Compound & System & Theory & Remark & Result \\
\hline
hydroxylated m-HfO$_{2}$($\bar{1}$11) slab with 2.3 singly coordinated and 2.3 bridge-bonded OH groups per nm² of surface & surface O atom (bonded to Hf, and to Hf of the adsorbate; accepting an H bond from O; level with the adsorbate-free surface's top heavy atom) beside the adsorbed product of the step O-H* + Hf(OtBu)4 → O-Hf(OtBu)3* + tBuOH, coverage = 0.76/nm2 & r2SCAN+rVV10 & the product may have lower forms & d(O–Hf) 2.02 Å; d(O–Hf_ads) 1.92 Å; d(H···A) of the H-bond accepted from O 1.98 Å \\
SiO$_{2}$(101) (α-cristobalite, single SiOH: 4.9 nm⁻²) & O atom (in C6H19HfInN3O2; bonded to Hf and In; accepting an H bond from O) of the adsorbed product of the step In-O-H* + Hf(NMe2)4 → In-O-Hf(NMe2)3* + HNMe2 (earlier: InMe3 binds at O-H and loses Me as CH4, then H2O replaces the grafted group's Me with OH, releasing CH4 (twice)), coverage = 0.61/nm2 & r2SCAN+rVV10 & the product may have lower forms & d(O–Hf) 1.93 Å; d(O–In) 2.13 Å; d(H···A) of the H-bond accepted from O 1.69 Å; vertical position with respect to the top non-H surface atom prior to adsorption 1.3 Å \\